Simulation summary

Si(001) 2x1 (rest of the surface covered with H), reaction CH2CH(CH3)2* → H* + CH2C(CH3)2(g) (β-hydride elimination; the group's β H atom goes to the Si atom that bore the alkyl) at the two atoms of one dimer (Si-CH2CH(CH3)2 and Si-H), 2.36 nm² cell / r2SCAN+rVV10 (remark: its k-points omit Γ, so the gap may be too wide) / vacuum-referenced LUMO level of the slab after the step and desorption of any gaseous product -3.40 eV